[r2SCAN on r2SCAN+rVV10 geometries] clean Ti(0001), surface Ti atom (bonded to H and 10 Ti, and to O and C of the adsorbate; 0.1 Å above the adsorbate-free surface's top heavy atom) beside reacted acetylacetone (enol) (split into C5H7O (on Ti), O (on Ti) and H (on Ti)), 0.84 nm⁻² coverage (remark: other products may be lower): ground-state Bader charge of Ti = 0.77 e, Q_Bader of Ti (final state, incl. core-hole charge) = 0.19 e
[r2SCAN on r2SCAN+rVV10 geometries] (0001) face of low quartz (α-SiO₂), terminated by geminal silanols at 9.7 per nm², Ti atom (bonded to 4 F, and to 2 O of the surface) of intact adsorbed TiF4, 0.70 nm⁻² coverage: ground-state Bader charge of Ti = 2.44 e
[r2SCAN on r2SCAN+rVV10 geometries] bare C54-phase TiSi₂(001), surface Ti atom (bonded to 8 Si, and to Cl and Mo of the adsorbate; 0.1 Å above the adsorbate-free surface's top heavy atom) beside reacted MoOCl4 (split into Cl2Mo (on Si and Ti), O (on Si and Ti) and 2 × Cl (on Ti)), 0.64 nm⁻² coverage (remark: the thin slab distorts; the surface is metastable, as it has a lower form; other products may be lower): ground-state Bader charge of Ti = 1.35 e, Q_Bader of Ti (final state, incl. core-hole charge) = 0.95 e
[r2SCAN meta-GGA] IrAl (space group Pm-3m), Ti migration by the vacancy mechanism, on Ir's site, paired with a vacancy of Ir: net Bader charge of the Ti atom in the transition state = 0.96 e, magnetic moment of Ti at the transition state = 1.02 Bohr magnetons, saddle-point relaxation volume = 8.1 Å³, closest Ti-Al contact in the saddle-point configuration = 2.62 Å, closest Ti-Ir contact in the saddle-point configuration = 2.64 Å
[r2SCAN meta-GGA] an extra Ti atom in amorphous HfAl2O5, charge +2, mean over cells' lowest sites (remark: a learned potential made the glass): Bader charge on the Ti atom = 1.67 e, net spin moment = 1 Bohr magnetons
[r2SCAN on r2SCAN+rVV10 geometries] pristine anatase TiO₂(101), surface Ti atom (bonded to 5 O, and to F of the adsorbate; 0.8 Å below the adsorbate-free surface's top heavy atom) beside intact adsorbed hexafluoroacetylacetone (enol), 0.86 nm⁻² coverage (remark: at best metastable, as a reacted form is lower): ground-state Bader charge of Ti = 2.28 e
[r2SCAN meta-GGA] ordered Hf₀.₅Zr₀.₅O₂ (space group Pc), Ti on the Hf site next to N on the O site, polar orthorhombic phase, Hf and Zr in alternate (001) planes, charge +1, on the O site with 2 Hf at 2.04 to 2.14 Å and 1 Zr at 2.17 Å, atom: Ti with 6 O at 1.92 to 2.18 Å and 1 N at 2.09 Å, part of the defect: ground-state Bader charge of Ti = 2.25 e
[r2SCAN meta-GGA] Os (space group P6₃/mmc), substitutional Ti impurity: Bader charge on Ti = 1.52 e, local magnetic moment on Ti = 0 Bohr magnetons, relaxation volume = 1.2 Å³, closest Ti-Os contact = 2.69 Å